First-principles data

## Mg₂AuCu₃ in R-3m, No. 166
LDA results
atomic volume: 14.5 Å³/atom

## W₃VC₂N₂ in R-3m, No. 166, in the unit cell of Ti₃VC₂N₂
PBEsol results
computed bandgap: 0.00 eV

## BaPtWO₆ in P312, No. 149
PET-OMat-S (machine-learned potential) results
remark: without LO-TO splitting
highest optical phonon frequency at Γ: 714 cm⁻¹

## Li3ReO4 in I-42m
r2SCAN results
atomic volume: 10.8 Å³/atom